First-principles data

At the r²SCAN level, Sc2Fe3Sn (space group P63/mmc) shows a N(E_F) of 0.35 per eV per atom.